First-principles data

According to r2SCAN, neutral Nb on the Hf site (Nb_Hf) in C₃Hf₂Nb (I4/mmm) (cell size N_atoms = 30) has a DOS near E_F (about ±0.4 eV) of 0.243 states/eV per atom. At the PET-MAD-S 1.6 (machine-learned potential) level, MgYSc2Zn4 (R-3m) shows a formation energy per atom of -0.3 eV atom⁻¹.